MgInSn4 in C2/m by r2SCAN → density of states at the Fermi energy 0.46 per eV per atom
In3Ga4Sn in Pmmn, #59 by r2SCAN → density of states at the Fermi energy 0.44 per eV per atom